With r²SCAN ΔSCF with a full core hole, we obtain for the H₂N–Si–Si–H dimer under −1% strain a N 1s XPS peak shift of 0.02 eV, a Si 2p binding energy shift of the left atom of 0.63 eV and a Si 2p binding energy shift of the right atom of 0.27 eV.